First-principles data

Within HSE, an Ag-for-Cu substitution in stannite-type Cu2HgSnTe4 (1 in 8) is found to have a substitution energy E_sub of 0.16 eV.

Within rMS-RPBEl, a Hg-for-Cd substitution (site 3 of 4) in monoclinic MgCd4Zn3S8 (Pm) (1 in 8) (remark: doubtful: it includes the strain energy of another functional's geometry) is found to have a substitution energy E_sub of 1.03 eV.